crystal	space group	method	remark	highest zone-center phonon [cm⁻¹]
LiGaAs2O7	C2	r2SCAN meta-GGA	without LO-TO splitting	951
MnOF	P41212	r2SCAN+U	without LO-TO splitting	630